t-zirconia (+3% biaxial (001) strain at constant perpendicular cell length) was studied in RPBE, where its computed band gap equals 3.53 eV. When unstrained ZrO2 (tetragonal, P42/nmc) is measured, the band gap is 5.8 eV.
Within HSE, AgLi3O3 [P4_2/mnm] is found to have a computed smallest direct gap of 2.946 eV.
Within PET-OMAD-S+D3(BJ) (machine-learned potential), GeHf5N8 [Pm] is found to have a volume of 14.8 Å³ per atom.
Within GGA-PBEsol, GaIn2As2Sb [P3m1] is found to have a lattice constant a of 4.304 Å, a lattice constant c of 10.60 Å, a density of 5.575 g/cm³, a mean distance to the nearest neighbour of 2.585 Å, a shortest distance from As to its first shell of neighbours of 2.469 Å and a longest distance from As to its first shell of neighbours of 2.634 Å.
Cd3ZnSSe3 [Pm] (+2.4% biaxial strain in the (001) plane, other dimensions held) was studied in Stillinger-Weber (force field), where its energy relative to the unstrained cell equals 12.56 meV/atom and its mean in-plane stress, positive in tension equals 3.159 GPa.
Within vdW-DF-cx, body-centered cubic molybdenum is found to have a density of states within about 0.2 eV of the Fermi level of 0.626 states/eV per atom and a mean Fermi velocity of 7.934 10⁵ m/s.
ordered InSe0.75S0.25 [P3m1] was studied in LDA, where its hole mass (harmonic mean over directions) equals 0.117 m_e, its shear modulus (Hill average) equals 15.35 GPa, its Young's modulus (Hill average) equals 39.40 GPa, its elastic constant C11 equals 73.47 GPa and its elastic constant C12 equals 24.53 GPa.
Within GGA-PBE, ordered Hf0.5Ti0.5GeO4 [Immm] is found to have a lattice constant a of 5.986 Å, a lattice constant b of 6.527 Å, a lattice constant c of 6.633 Å, a density of 6.402 g/cm³ and a mean distance to the nearest neighbour of 1.948 Å.
NbTaO5 [P2/m] was studied in HSE06@PBE, where its computed smallest direct gap equals 3.825 eV.
ordered In0.5Ga0.5AlO3 [R3] was studied in LDA, where its electron effective mass equals 0.30 electron masses.
K2Mg2SbBi [P4mm] was studied in GGA-PBE, where its lowest optical phonon at the zone centre (negative if imaginary) equals 62.65 cm⁻¹.
Ag2Li [Fd-3m] (+2% biaxial (001) strain at constant perpendicular cell length) was studied in GGA-PBE, where its density of states within about 0.2 eV of the Fermi level equals 0.330 states/eV per atom, its energy relative to the unstrained cell equals 5.084 meV/atom and its mean in-plane stress, positive in tension equals 2.089 GPa.
Within SevenNet-0+D3(BJ) (machine-learned potential), CdKSb [P4/nmm] (+1.5% strain along the [110] axis, no transverse cell relaxation) (remark: without LO-TO splitting) is found to have a highest zone-center phonon of 129 cm⁻¹.
AlSc2Y3N6 [Cm] was studied in r²SCAN, where its lattice constant a equals 14.65 Å, its lattice constant b equals 3.259 Å, its lattice constant c equals 6.532 Å, its density equals 5.098 g/cm³, its mean distance to the nearest neighbour equals 2.217 Å and its β of the conventional cell equals 102.4 °.
Sn2PbAu2In [R3m] was studied in GGA-PBEsol, where its density of states within about 0.2 eV of the Fermi level equals 0.362 states/eV per atom.
Within GGA-PBEsol, a 2D form of ordered GaTe0.25Se0.25S0.5 is found to have a hole mass (harmonic mean over directions) of 0.198 m_e.